According to r2SCAN, a neutral Ir-on-Y antisite in YIr2Si2 (P4/nmm) (30-atom cell) has an electronic DOS in a window of about ±0.4 eV centered on the Fermi energy of 0.427 states/eV per atom.

According to PBEsol, Cd1 Hg1 Se1 Te1(11-20) surface (R3m) (slab thickness = 6.7 Å) has a conduction band minimum below the vacuum level of 4.3 eV.

According to PBEsol, a neutral H interstitial in BaSrAl4O8 (Imm2) (28-atom cell, from the pure elements) has a formation energy E_f of 2.5 eV.

At the HSE06 level, an Au substitutional on Mg in Mg1 O4 Se1 (Pnma) (1 out of 8) shows a substitution energy E_sub of 7.6 eV.